Calculations on monoclinic GeSi₃O₈ (space group C2, monoclinic) (biaxially strained by -2.4% in the (100) plane) with PBEsol yield a unit-cell parameter a of 7.125 Å, a lattice parameter b of 6.939 Å, a cell length c of 6.842 Å, a density of 2.797 g/cc, an average nearest-neighbor distance ⟨dNN⟩ of 1.634 Å and a shortest Ge–X distance (X in the first shell) of 1.741 Å. Calculations on trigonal Al₄TeSe₂S (space group P3m1, trigonal) with SevenNet-l3i5+D3(BJ) (machine-learned potential) yield a formation energy from the elements of -0.59 eV atom⁻¹. With PBE, we obtain for trigonal AlBNP (space group P3m1, trigonal) (biaxially strained by -3% in the (0001) plane) (remark: without LO-TO splitting) a highest Γ-point phonon frequency of 857 cm⁻¹. Calculations on orthorhombic InScN₂ (space group Pna2₁, orthorhombic) with PBEsol (remark: doubtful) yield an orientationally averaged effective hole mass (harmonic average) of 4.103 m0. Calculations on hexagonal Fe₃TlS₃ (space group P6₃/m, hexagonal) with PW91 yield a mean density of states in a window of roughly ±0.4 eV centred on EF of 0.520 states/eV per atom, a spin polarization near the Fermi level of 9.25 % and a maximum local spin moment of 1.956 Bohr magnetons. Calculations on rhombohedral Hf₃TiN₄ (space group R3̄m, rhombohedral) with PET-OMat-S (machine-learned potential) yield a volume per atom of 11.2 Å^3/atom. Calculations on trigonal VSnS₄ (space group P3m1, trigonal) with HSE06 yield a maximum local spin moment of 1.293 Bohr magnetons. Calculations on hexagonal Co₅Cu (space group P6̄2m, hexagonal) (uniaxial ε_[11̄00] = +3.6%, ε⊥ = 0) with WC yield a mean density of states in a window of roughly ±0.2 eV centred on EF of 0.777 states/eV per atom, a spin polarization near the Fermi level of -59.30 % and a maximum local spin moment of 1.673 Bohr magnetons. Calculations on orthorhombic Si₄CGe₃ (space group Amm2, orthorhombic) with PBEsol yield a unit-cell parameter a of 3.711 Å, a lattice parameter b of 7.473 Å, a cell length c of 10.54 Å, a density of 3.890 g/cc and an average nearest-neighbor distance ⟨dNN⟩ of 2.165 Å. Calculations on trigonal palladium thiophosphate (space group P3̄m1, trigonal) (-1.5% [11̄00] uniaxial strain) with GLLB-SC yield an orientationally averaged effective hole mass (harmonic average) of 1.494 m0. With WC, we obtain for GeSi3 (space group P-4m2) a volume per atom of 21.0 Å^3/atom. With rSCAN, we obtain for tetragonal Ba₂ZrSnO₆ (space group P4/mmm, tetragonal) (+0.5% [100] uniaxial strain) an electron band mass of 0.33 m0. Calculations on Sr2ScReO6 (space group Fm-3m) (+2.25% biaxial strain in the (001) plane) with PBEsol (remark: doubtful) yield a spin polarization near the Fermi level of 26.32 % and a maximum local spin moment of 0.529 Bohr magnetons. With PBE, we obtain for tetragonal FeCo₃PtNi₃ (space group P4mm, tetragonal) a net magnetic moment μ of 1.27 μB per atom. With PET-OMAD-S (machine-learned potential), we obtain for rhombohedral thallium bismuth selenide (space group R3̄m, rhombohedral) (biaxially strained by +2.4% in the (0001) plane) a volume per atom of 29.1 Å^3/atom. Calculations on orthorhombic InBAsP (space group Pmm2, orthorhombic) with PBE yield a compression modulus of 80 GPa.